{"compound": "KScHf2O6", "space_group": "Amm2", "system": "at 5 GPa", "method": "GGA-PBEsol", "volume per atom [Å³ per atom]": 13}